First-principles data

Within r2SCAN, Ba2OBr2 (Ibam) is found to have a density of 4.71 g/cm³, an energy above competing phases of -37 meV/atom and a cohesive energy of 4.64 eV/atom. Within r²SCAN+U, FeTiO3 (Cc) is found to have a shear modulus of 73 GPa and a Young's modulus of 192 GPa. brownmillerite dicalcium aluminate was studied in HSE06, where its calculated band gap equals 5.33 eV. ScMn6AlGe5 (P-6m2) was studied in r2SCAN, where its shear modulus equals 83 GPa and its Young's modulus equals 195 GPa. Within rev-vdW-DF2, cadmium(II) chloride (CdCl2) (R-3m) is found to have a density of 4.05 g/cm³. As measured, it has a density of 4.047 g/cm³ (hexagonal, 298 K). Within r2SCAN, the (110) surface of ScCu2 (I4/mmm) is found to have a surface energy of 1.41 J/m². Within r2SCAN, Ca3LaCr2Ti2O12 (P1) is found to have a largest atomic moment of 2.01 μB, a magnetisation of 0.00 T and a lead of parallel spins over the best other order of -16 meV per magnetic atom. Within r2SCAN, BaNiGe2 (Cmcm) is found to have a shear modulus of 35 GPa and a Young's modulus of 89 GPa. Within r2SCAN, Ca2NI (P6_3/mmc) is found to have a bulk modulus of 56 GPa. Within HSE06, wolframite-type scandium tantalate (P2/c) is found to have a calculated least direct gap of 5.81 eV. Within r²SCAN+DMFT at 600 K with a fixed double counting, Sr5Mn2N6 (C2/c) is found to have a magnetic ions' share of the states at the poorer edge of the gap by DMFT, taken as 0 if there is no gap or a wide band sets it of 0.00 %. PtC8S4F12 (10-1) (P2_1/c) was studied in r²SCAN+D4, where its surface energy equals 0.09 J/m². Within r2SCAN, rock-salt MnN (Fm-3m) is found to have a volume of 9.2 Å³ per atom. Within r2SCAN, ZrFe6Sn6 (P6/mmm) is found to have a largest atomic moment of 2.71 μB, a magnetisation of 0.00 T, a size of the spin polarisation at Fermi level of 0.00 % and a lead of parallel spins over the best other order of -8 meV per magnetic atom. ZrCoP (Pnma) was studied in r2SCAN, where its shear modulus equals 123 GPa and its Young's modulus equals 309 GPa. LiRh (P-6m2) was studied in derived from ABINIT (r²SCAN) and from the RPA on the volume (on r²SCAN's orbitals), where its shrinkage by the RPA equals -0.2 %. Within r2SCAN, MgCrO4 (C2/m) is found to have a net moment of 0.00 μB per atom. Within PBEsol+DMFT at 600 K with U = 7.7 eV and a fixed double counting, face-centered cubic nickel (u: 7.7, double counting: fixed, bands: pbesol, kelvin: 600) is found to have a magnetic ions' share of the states at the poorer edge of the gap by DMFT, taken as 0 if there is no gap or a wide band sets it of 0.00 %. Within r2SCAN, ZnInAlO4 (112) (Cmcm) is found to have a surface energy of 1.19 J/m². Li4Fe3Cr3Sb2O16 (Cm) was studied in r²SCAN+U, where its bulk modulus equals 156 GPa. Within r2SCAN, calcium nitride bromide (Ca2NBr) (R-3m) is found to have a net moment of 0.00 μB per atom. delta-FeAl3Si2 (Pbcn) was studied in r2SCAN, where its shear modulus equals 89 GPa and its Young's modulus equals 216 GPa. Mn3GaN (Pm-3m) was studied in r2SCAN, where its largest atomic moment equals 3.14 μB, its magnetisation equals 0.64 T, its size of the spin polarisation at Fermi level equals 14 % and its lead of parallel spins over the best other order equals -108.4 meV per magnetic atom. When Mn3GaN (Pm-3m) is measured, the ordered moment is 2.34 μB (cubic, for Mn, 4.2 K). Within r2SCAN, chalcopyrite-type LiPN2 is found to have a bulk modulus of 145 GPa.